First-principles data

Within HISS, C6H4ClAs3 (space group P-1) is found to have a theoretical band gap of 1.46 eV.

Within vdW-DF-cx, Hg3Cd5Se6Te2 (space group R3m) (+1.5% strain along [1-100], no Poisson relaxation) is found to have a theoretical band gap of 0.00 eV.